Computed values

CsCaCuCl<sub>4</sub> (P2<sub>1</sub>/m, No. 11) by r²SCAN+SOC -> hole-band spin splitting 0.00 meV, valence-band linear Rashba/Dresselhaus spin-splitting coefficient 0.00 eV Å, energy separation of the spin-split conduction bands 0.00 meV, k-linear conduction-band spin-splitting coefficient 0.00 eV Å
C<sub>20</sub>H<sub>14</sub>BrClN<sub>2</sub>O<sub>2</sub> (P-1, No. 2) by r²SCAN+SOC -> hole-band spin splitting 0.00 meV, valence-band linear Rashba/Dresselhaus spin-splitting coefficient 0.00 eV Å, energy separation of the spin-split conduction bands 0.00 meV, k-linear conduction-band spin-splitting coefficient 0.00 eV Å
C12H10Cl2N2O2 (P-1) by r²SCAN+SOC -> hole-band spin splitting 0.00 meV, valence-band linear Rashba/Dresselhaus spin-splitting coefficient 0.00 eV Å, energy separation of the spin-split conduction bands 0.00 meV, k-linear conduction-band spin-splitting coefficient 0.00 eV Å
LiVTeO6 (P-31c) by r²SCAN+SOC -> hole-band spin splitting 0.00 meV, valence-band linear Rashba/Dresselhaus spin-splitting coefficient 0.00 eV Å, energy separation of the spin-split conduction bands 0.00 meV, k-linear conduction-band spin-splitting coefficient 0.00 eV Å
K3Ca2SbO6 (C2/m) by r²SCAN+SOC -> hole-band spin splitting 0.00 meV, valence-band linear Rashba/Dresselhaus spin-splitting coefficient 0.00 eV Å, energy separation of the spin-split conduction bands 0.00 meV, k-linear conduction-band spin-splitting coefficient 0.00 eV Å
Na3POSe3 (Cmc21) by r²SCAN+SOC -> hole-band spin splitting 0.00 meV, valence-band linear Rashba/Dresselhaus spin-splitting coefficient 0.08 eV Å, energy separation of the spin-split conduction bands 0.00 meV, k-linear conduction-band spin-splitting coefficient 0.07 eV Å
K<sub>6</sub>HgF<sub>8</sub> (R-3, No. 148) by r²SCAN+SOC -> hole-band spin splitting 0.00 meV, valence-band linear Rashba/Dresselhaus spin-splitting coefficient 0.00 eV Å, energy separation of the spin-split conduction bands 0.00 meV, k-linear conduction-band spin-splitting coefficient 0.00 eV Å
ZnF<sub>2</sub>·4H<sub>2</sub>O (Pca2<sub>1</sub>, No. 29) by r²SCAN+SOC -> hole-band spin splitting 0.00 meV, energy separation of the spin-split conduction bands 0.00 meV
Ra2NF (R-3m) by r²SCAN+SOC -> hole-band spin splitting 0.00 meV, valence-band linear Rashba/Dresselhaus spin-splitting coefficient 0.00 eV Å, energy separation of the spin-split conduction bands 0.00 meV, k-linear conduction-band spin-splitting coefficient 0.00 eV Å
K<sub>2</sub>CeBr<sub>4</sub>Cl<sub>2</sub> (C2/m, No. 12) by r²SCAN+SOC -> hole-band spin splitting 0.00 meV, valence-band linear Rashba/Dresselhaus spin-splitting coefficient 0.00 eV Å, energy separation of the spin-split conduction bands 0.00 meV, k-linear conduction-band spin-splitting coefficient 0.00 eV Å
C<sub>8</sub>H<sub>11</sub>NO<sub>2</sub>S (P-1, No. 2) by r²SCAN+SOC -> hole-band spin splitting 0.00 meV, valence-band linear Rashba/Dresselhaus spin-splitting coefficient 0.00 eV Å, energy separation of the spin-split conduction bands 0.00 meV, k-linear conduction-band spin-splitting coefficient 0.00 eV Å
Be(BH<sub>4</sub>)<sub>2</sub> (C2/c, No. 15) by r²SCAN+SOC -> hole-band spin splitting 0.00 meV, valence-band linear Rashba/Dresselhaus spin-splitting coefficient 0.00 eV Å, energy separation of the spin-split conduction bands 0.00 meV, k-linear conduction-band spin-splitting coefficient 0.00 eV Å
C<sub>9</sub>H<sub>11</sub>N<sub>3</sub>O<sub>2</sub> (P-1, No. 2) by r²SCAN+SOC -> hole-band spin splitting 0.00 meV, valence-band linear Rashba/Dresselhaus spin-splitting coefficient 0.00 eV Å, energy separation of the spin-split conduction bands 0.00 meV, k-linear conduction-band spin-splitting coefficient 0.00 eV Å
NaNpO<sub>4</sub> (Cmmm, No. 65) by r²SCAN+SOC -> hole-band spin splitting 0.00 meV, valence-band linear Rashba/Dresselhaus spin-splitting coefficient 0.00 eV Å, energy separation of the spin-split conduction bands 0.00 meV, k-linear conduction-band spin-splitting coefficient 0.00 eV Å
Sr<sub>2</sub>MgWO<sub>6</sub> (I4/m, No. 87) by r²SCAN+SOC -> hole-band spin splitting 0.00 meV, valence-band linear Rashba/Dresselhaus spin-splitting coefficient 0.00 eV Å, energy separation of the spin-split conduction bands 0.00 meV, k-linear conduction-band spin-splitting coefficient 0.00 eV Å
MgHg<sub>3</sub>Te<sub>4</sub> (P-43m, No. 215) by r²SCAN+SOC -> hole-band spin splitting 4 meV, energy separation of the spin-split conduction bands 0.00 meV